Computed values

bixbyite In2O3, interstitial fluorine, net spin 1 μB at charge 0 and 0 μB at charge -1; HSE06 + one-dimensional multiphonon theory (remark: one vibration describes it poorly; the host also self-traps holes; from an extrapolated curve; near or past the s-wave limit, so it only shows fast capture; such values missed their lab check badly, and real capture can be far faster); direct NMP hole capture cross section, 300 K, charge state -1: 1.8e-13 cm²; direct NMP hole capture cross section, 150 K, charge state -1: 3.2e-13 cm²; direct NMP hole capture cross section, 450 K, charge state -1: 1.2e-13 cm²; direct multiphonon hole capture coefficient at 300 K for the defect in charge state -1: 9.4e-07 cm³/s; activation energy of the hole capture cross section near 300 K for charge state -1: -0.02 eV
GaP in F-43m, recoiling Ga atom, bonded to 4 P, 144-atom cell at 0 K, kicked about 3° off [111], 3° from pointing at a bonded neighbour, on a line that passes 0.1 Å from the P atom 2.4 Å ahead; r2SCAN molecular dynamics (remark: not checked against measurements); E_d (any lasting lattice damage): 13.7 eV; threshold displacement energy for Frenkel pair formation (not necessarily involving the struck atom): 13.7 eV